Formula, Symmetry, Functional, Theoretical band gap [eV]
NaCuNb2S4, P3m1, r²SCANh, 0.7
NaTl₂YCl₆, R3̄, r²SCAN+rVV10, 4.5